{"compound": "monoclinic BaSb2O4", "space_group": "C2/m", "method": "DFT-r2SCAN", "theoretical minimum direct band gap [eV]": 3.56}